First-principles data

| Compound | Space group | Case | Method | Formation energy per atom [eV per atom] |
|---|---|---|---|---|
| Fe<sub>2</sub>Ir | Cmcm | spin polarization neglected | r²SCAN | 0.43 |
| Tl<sub>3</sub>VO<sub>4</sub> | Imm2 | - | r²SCAN | -1.68 |
| In<sub>5</sub>P<sub>3</sub>Te<sub>3</sub> | Cm | - | r²SCAN | -0.39 |
| ScSb<sub>3</sub>Te<sub>6</sub> | R-3m | - | HSE06+D3 | -0.45 |
| Tm<sub>2</sub>Te<sub>4</sub>O<sub>11</sub> | C2/c | - | r2SCANh | -2.01 |
| Li<sub>4</sub>F<sub>3</sub> | R-3m | - | r2SCAN+rVV10 | -2.69 |
| CaIr<sub>3</sub>B<sub>2</sub> | P6/mmm | - | r²SCAN | -0.65 |
| Y<sub>3</sub>Pd<sub>2</sub>In<sub>3</sub> | P-62m | - | r²SCAN | -0.82 |
| GaSnSb | I4mm | - | r2SCAN+rVV10 | 0.20 |
| Zr<sub>3</sub>Ti<sub>3</sub>N | Fd-3m | - | r²SCAN | -0.53 |
| Mg2Ge2SbP3 | C2 | - | r²SCAN | -0.31 |
| Pb<sub>3</sub>GeO<sub>5</sub> | P2<sub>1</sub> | - | r²SCAN | -1.48 |
| Ca3VO6 | Cmc21 | - | r²SCAN | -2.92 |
| Cu2SiSe2S | Cmc21 | - | B3LYP | -0.46 |
| Sr<sub>2</sub>Hf<sub>7</sub>O<sub>16</sub> | R-3 | - | r²SCAN | -3.74 |
| MgSnP2 | I-42d | - | HSEsol | -0.37 |